First-principles data

compound; symmetry; case; method; remark; result
NaZn4As3; R-3m; -1.6% uniaxial strain along [11-20]; PET-OMat-S (machine-learned potential); -; "energy relative to the unstrained cell 1.225 meV/atom; uniaxial stress, positive in tension -1.225 GPa"
triclinic C6H14N2Te10; P-1; -; r2SCAN+D4; -; static dielectric constant 13
orthorhombic ordered Ga0.5Al0.5Sb; Pmm2; -; r2SCAN; -; volume 29 Å³ per atom
hexagonal Ti3RuNb2; P6_3/mmc; -; PBEsol; -; lowest optical phonon at the zone centre (negative if imaginary) 120.5 cm⁻¹
orthorhombic PtBaO3; Cmcm; lattice fixed to that of SrPtO3; HSE06; -; "mean distance to the nearest neighbour 2.111 Å; mean distance from the Ba site to its 8 nearest neighbours 2.592 Å"
Ba2Zn2AsSbF2; P4mm; -; r2SCAN; -; volume 23 Å³ per atom
tetragonal ZnCu2CrN; P4/mmm; -; PBEsol; without LO-TO splitting; highest zone-center phonon frequency 610 cm⁻¹
triclinic Al4PdAg3Mg2; P1; +1.6% strain applied along the [100] axis; PBEsol; -; "density of states within about 0.2 eV of the Fermi level 0.292 states/eV per atom; energy relative to the unstrained cell 1.337 meV/atom; uniaxial stress, positive in tension 1.310 GPa"
orthorhombic Cr3CP; Cmcm; treated as non-magnetic; rev-vdW-DF2; -; density of states within about 0.4 eV of the Fermi level 1.036 states/eV per atom
orthorhombic Cu2NiCo3; Amm2; -; PBEsol+DMFT; -; theoretical band gap 0.0 eV
trigonal NiCo2Hf3Si3; P3m1; -; r2SCAN; -; density of states within about 0.2 eV of the Fermi level 0.254 states/eV per atom
Ti2WCN2; I4mm; at 8 GPa; r2SCAN; -; "density 9.154 g/cm³; mean distance to the nearest neighbour 2.067 Å; mean distance from the W site to its 6 nearest neighbours 2.139 Å"
Tl2GeClBr3; Immm; -; r2SCAN; -; "hole mass (harmonic mean over directions) 0.144 m_e; median energy of the optical transitions 5.060 eV"
HfMnCoPt; Pmmm; -; LDA; -; elastic Debye temperature 322.3 K
tetragonal Ir3Co; I4/mmm; -; PBEsol; -; "density 20.00 g/cm³; mean distance to the nearest neighbour 2.650 Å; lattice constant a 3.748 Å; lattice constant c 7.516 Å; mean distance from the Ir site to its 12 nearest neighbours 2.652 Å"
rhombohedral Sn2TiS3Se3; R3; -; r2SCAN+rVV10; -; volume 24 Å³ per atom
tetragonal Cu3WTi4; P4/mmm; -; MS1; -; net magnetic moment 0.3 μB per atom
tetragonal AlNaSiSe4; I-4; -; r2SCAN; -; hole mass (harmonic mean over directions) 1.263 m_e
monoclinic TiHf2O; Cc; lattice fixed to that of Hf2ZrO; r2SCAN; -; "density of states within about 0.2 eV of the Fermi level 0.399 states/eV per atom; shear modulus (Hill average) 58.41 GPa; Young's modulus (Hill average) 148.8 GPa; Poisson's ratio (Hill average) 0.274; longitudinal speed of sound in a polycrystal 4.325 km/s; transverse speed of sound in a polycrystal 2.414 km/s"
monoclinic Ga4N3P; Cm; -; MACE-MPA-0 (machine-learned potential); -; formation energy -0.3 eV per atom
C5H3I2N; Fmm2; +0.75% uniaxial strain along [100]; HSE06+D3; -; "longest distance from C to its first shell of neighbours 1.386 Å; mean transverse strain -0.064 %"
monoclinic C4H9NO4Se; Pc; under 1.5 GPa; r2SCAN+D3(BJ); -; "longest distance from Se to its first shell of neighbours 1.938 Å; change in volume -6.995 %"
monoclinic NiRu2CoLa2; C2/m; -; PBEsol; -; volume 17 Å³ per atom
Ta4MoSi3C8; P3m1; -; mBEEF; -; formation energy 0.1 eV per atom